## excess Mg atom dissolved in methylated organosilicate (SiCOH), one –CH3 per Si, charge +2, Fermi level at mid-gap, mean over cells' lowest sites
r2SCAN+rVV10 on r2SCAN geometries results
remark: not checked against measurements; the glass is a bond-switching model
E_sol vs. bulk Mg: 0.65 eV
solution energy relative to a free Mg atom: -1.17 eV